First-principles data

Crystal & Space group & System & Theory & Remark & Result \\
\hline
MoO2N adsorbed on Mo/N-terminated β-Mo2N(001) & - & - & RPBE//rev-vdW-DF2 & the same calculation in rev-vdW-DF2 missed its lab check & formation energy (against Mo(s), NH3(g), H2O(g) and H2(g)) -0.97 eV \\
the gas-phase dissociation ZnEt2(thf)⁻ (in loosely held pieces) → ZnEt(thf)⁻ (as loosely held pieces) + C2H5 & - & thf: tetrahydrofuran & ωB97M-V//ωB97X-D3(BJ) & not checked against measurements; the ion is at best metastable; a dipole-bound anion wouldn't show in this basis & dissociation energy at 0 K 1.56 eV \\
amorphous WO3, OH coverage 4.1 nm⁻² (native WOx model) & - & MoO2Cl2 adsorbed, 1.46 nm² supercell, gas pressure 10 Pa & transition-state theory on HSE06-D3(BJ)//r²SCAN+rVV10 & not checked against measurements; one patch of a glass that a learned potential made & log10 of the equilibrium fractional coverage by the intact molecule, ignoring reactions (250 °C) -5.4 \\
amorphous InGaZnO4 of low density (4.75 g/cm³) & - & O atom (bonded to 1 In and 2 Ga at 1.85 to 2.12 Å), defect-free, quenched sample 4 & r²SCAN & such values missed their lab check; a learned potential made the glass & quadrupole coupling C_Q of ¹⁷O 5.50 MHz; field-gradient asymmetry η 0.45 \\
La,Gd-codoped polar orthorhombic (Pca2_1) ZrO2 with La on 6.25% and Gd on 6.25% of the cation sites and compensating vacancies on 3.12% of the O sites & - & 0 GPa, Zr28La2Gd2O62 quasirandom supercell, single configuration, single domain, 1-axis on the long axis, 3-axis on the polarization vector as defined from cubic fluorite & HSE & not checked against measurements; the polar phase is strongly distorted; uncertain, as one strain is very soft & piezoelectric constant d31 2.8 pm/V; piezoelectric constant d32 -3.0 pm/V; piezoelectric constant d15 2.8 pm/V; piezoelectric constant d24 15.0 pm/V \\
V_Rh at the fcc Rh(100) surface & - & larger periodic cell containing 175 sites, ideal bulk-truncated surface & GGA-PBEsol & not checked against measurements & formation energy (against the bulk) 0.83 eV \\
HI/Mo3Si(110) (Si-terminated) & - & - & detailed balance with unit sticking on optB88-vdW//rev-vdW-DF2 & the same calculation in rev-vdW-DF2 missed its lab check on binding energies; some starts fell apart, so it may be short-lived & log10 of the desorption rate constant in s⁻¹ (200 °C) 9.5; log10 of the desorption rate constant in s⁻¹ (300 °C) 10.4; log10 of the desorption rate constant in s⁻¹ (400 °C) 11.0 \\
monoclinic P21/c phase of HfO2 with 3.12 cat.% Sn and an uncompensated O-vacancy site fraction of 3.12% & - & 0 GPa, Hf31SnO62 quasirandom supercell, single configuration & GGA-PBEsol & not checked against measurements & shortest edge of the pseudocubic cell 5.095 Å; middle edge of the pseudocubic cell 5.160 Å; longest edge of the pseudocubic cell 5.289 Å \\
4H-SiC & - & Cl_C–V_C center, hh configuration (hexagonal C site + hexagonal C site), total magnetic moment 1 μB for q = +2 and 0 μB for q = +1, metastable configuration for q = +2 & HSE & such energies were too low in their lab check & vertical emission energy if radiative (electron capture at charge +2) 1.31 eV; vertical photoionization energy (electron release from charge +1) 2.31 eV; vertical emission energy if radiative (hole capture at charge +1) 0.83 eV; vertical photoionization energy (hole release from charge +2) 1.83 eV \\
monoclinic (P21/c) ZrO2 with La on 6.25% of the cation sites and compensating vacancies on 1.56% of the O sites & - & clamped to the polar phase's (001) plane at -1% biaxial strain, in its own lowest orientation, one quasi-random Zr30La2O63 cell & r²SCAN+rVV10 & - & mean Bader charge of La 2.13 e; mean Bader charge of Zr 2.67 e; mean Bader charge of O -1.34 e \\
gas-phase ion-pair formation e⁻ + Al(CH2Ph)Cl2 → AlCl2⁻ + CH2Ph⁺ + e⁻ & - & - & r²SCAN-D4//ωB97X-D3(BJ) & not checked against measurements & thermochemical threshold energy at 0 K 7.98 eV \\
SiBrCl* → SiCl* + Br* on the Si-terminated TaSi2(10-12) surface & - & - & r²SCAN+rVV10//rev-vdW-DF2 & not checked against measurements & reaction energy (each species adsorbed separately) -0.91 eV \\
surface reaction AlHBr* → AlBr* + H* on the Al-terminated γ-TiAl(110) surface & - & - & harmonic transition-state theory on RPBE//rev-vdW-DF2 & no saddle was found on the path & log10 of the forward rate constant in s⁻¹ (200 °C) 12.0; log10 of the forward rate constant in s⁻¹ (300 °C) 12.3; log10 of the forward rate constant in s⁻¹ (400 °C) 12.5; log10 of the backward rate constant in s⁻¹ (300 °C, per site at unit coverages) 8.4 \\
gas-phase reaction RhCp(chd) → RhCp + chd & - & chd: 1,3-cyclohexadiene & a collision-limit estimate on r²SCAN-D4//PBE0-D3(BJ) & not checked against measurements & log10 of an upper bound on the high-pressure rate constant in s⁻¹ (200 °C) -18.6; log10 of an upper bound on the high-pressure rate constant in s⁻¹ (300 °C) -11.8; log10 of an upper bound on the high-pressure rate constant in s⁻¹ (400 °C) -7.1 \\
reaction Ru(chd)(CO)3* + O* → Ru(chd)(CO)2* + CO2* on Ru(0001) & - & chd: 1,3-cyclohexadiene & harmonic transition-state theory on r²SCAN+rVV10//rev-vdW-DF2 & the same calculation in rev-vdW-DF2 missed its lab check on barriers; only an estimate, as no saddle converged & log10 of the forward rate constant in s⁻¹ (200 °C, per site at unit coverages) -3.7; log10 of the forward rate constant in s⁻¹ (300 °C, per site at unit coverages) -0.5; log10 of the forward rate constant in s⁻¹ (400 °C, per site at unit coverages) 1.8; log10 of the backward rate constant in s⁻¹ (300 °C, per site at unit coverages) 7.2 \\
gaseous ZrF4(AsH3) & - & name: (arsine)tetrafluorozirconium & binary-encounter-Bethe (BEB) theory on Hartree-Fock orbitals with an ωB97M-V threshold & not checked against measurements; Hartree-Fock's electronic state may differ from DFT's & electron-impact ionization rate coefficient (Maxwellian electrons, kT = 2 eV) 7.9e-17 m³/s; electron-impact ionization rate coefficient (Maxwellian electrons, kT = 3 eV) 9e-16 m³/s; electron-impact ionization rate coefficient (Maxwellian electrons, kT = 5 eV) 8.1e-15 m³/s; electron-impact ionization rate coefficient (Maxwellian electrons, kT = 10 eV) 5.5e-14 m³/s \\
clean (111) surface of palladium & - & etch step ClF3(g) → ClF2 (on 3 Pd) + F (on 3 Pd) (ClF3 breaking its Cl-F bond), cell area 1.05 nm² & r²SCAN+rVV10 & not checked against measurements; no saddle was found; r2SCAN+rVV10's magnetism here may be an artefact & activation barrier (from the start of the path) 0.00 eV \\
tetragonal (P42/nmc) ZrO2 co-doped with La on 6.25% and Al on 6.25% of the cation sites, with compensating vacancies on 3.12% of the O sites & - & 0 GPa, Zr28La2Al2O62 quasirandom supercell, single configuration & GGA-PBEsol & not checked against measurements; the tetragonal cell is distorted, and is tetragonal only on average & shortest edge of the pseudocubic cell 5.103 Å; middle edge of the pseudocubic cell 5.108 Å; longest edge of the pseudocubic cell 5.161 Å \\
monoclinic ZrO2 & P2_1/c & C_O–C_O center, charge +4, at a 3-fold site of O, C1 symmetry, local vibrational mode: the highest of 3, shared by the defect's C and C & r²SCAN & its lab check passed, but had no case like this & isotope shift of the harmonic wavenumber (¹³C in place of ¹²C at both of the defect's C) -60.4 cm-1 \\
initially bare Ge(100), with buckled dimers (p(2×2)), after adsorbing 9.4 O per nm² & - & removal of one surface atom as Ge(g), 1.28 nm² cell & rev-vdW-DF2//r²SCAN+rVV10 & not checked against measurements; a rebuilt layer, which a real surface needn't reach; an upper bound & removal energy (at the easiest site found, with any ligands taken from the surface) 4.49 eV \\
perovskite LaAlO3 & - & (110) film at -2% biaxial strain, space group Imma & HSE06 on r²SCAN+rVV10 geometries & not checked against measurements & calculated band gap 5.02 eV \\
periodic bulk crystal of MnCl2 & R-3m & etch reaction MnCl2(s) + TMEDA(g) → MnCl2(TMEDA)(g) (TMEDA = tetramethylethylenediamine) & RPBE//r²SCAN+rVV10 & only r2SCAN+rVV10 has a lab check's verdict & overall reaction energy per atom removed -0.37 eV \\
reaction Ir(acac)* + H* → Ir* + Hacac* on Ir(211) & - & Hacac: acetylacetone (enol), acac: acetylacetonate & harmonic transition-state theory on r²SCAN+rVV10//rev-vdW-DF2 & the same calculation in rev-vdW-DF2 missed its lab check on barriers; a much lower path may exist; DFT didn't follow the whole path & log10 of the forward rate constant in s⁻¹ (200 °C, per site at unit coverages) -1.4; log10 of the forward rate constant in s⁻¹ (300 °C, per site at unit coverages) 1.2; log10 of the forward rate constant in s⁻¹ (400 °C, per site at unit coverages) 3.0; log10 of the backward rate constant in s⁻¹ (300 °C, per site at unit coverages) 7.3 \\
Si-N bond breaking by HF2⁻(aq) in SiCN modeled as a Si(CH3)(OH)2-NHSiH3 cluster & - & associative pathway, 3 additional explicit waters, etchant concentration 1 mol/L & LC-ωPBE-D3(BJ)/SMD//B3LYP-D4 & this method missed its lab check; ωB97M-V's Si-N barriers are far below those from measured etch rates & Gibbs energy barrier at 25 °C (largest rise from the reactants or any minimum reached first) 66.3 kJ/mol; log10 of the Eyring rate per bond in s⁻¹ (25 °C, 1 mol/L of etchant) 1.2 \\